Within LDA, InPS2Se2 [P1] (remark: doubtful: it includes the strain energy of another functional's geometry) is found to have a formation energy from the elements of -0.32 eV atom⁻¹.
the Ca-Cu-In compound CaCuIn₅ [P4/mmm, tetragonal] was studied in r2SCAN, where its formation energy from the elements equals -0.25 eV atom⁻¹.
MgNi2In [P4/mmm] was studied in MS-PBEl, where its formation energy from the elements equals -0.17 eV atom⁻¹.
Within PBEsol, the barium lithium silver arsenide Ba₄Li₃AgAs₄ [Imm2, orthorhombic] is found to have a formation energy from the elements of -0.96 eV atom⁻¹.
Within MACE-MPA-0 (machine-learned potential), CdHg2ZnTe4 [Cm] is found to have a formation energy from the elements of -0.33 eV atom⁻¹.
Al5P3NSb [R3m] was studied in BLYP, where its formation energy from the elements equals -0.61 eV atom⁻¹.
Within LDA, MgCd3OTe3 [Pm] (remark: doubtful: it includes the strain energy of another functional's geometry) is found to have a formation energy from the elements of -0.59 eV atom⁻¹.
the lanthanum palladium indium silicide LaPdIn₂Si [Imm2, orthorhombic] was studied in WC (remark: doubtful: it includes the strain energy of another functional's geometry), where its formation energy from the elements equals -0.56 eV atom⁻¹.